DFT results

crystal  system  functional  remark  q_IAO(N) in the ground state [e]
Si3N4 with an overlayer of SiO2  N atom (bonded to 3 Si at 1.72 to 1.79 Å; 3.2 Å from the defect's centre; 0.9 Å into the amorphous SiO2 from the interface) at an N vacancy with added Cl (charge +2; 1.9 Å into the amorphous SiO2 from the interface) in a stack  HSE06  one small model of the interface; atoms move off their sites  -1.11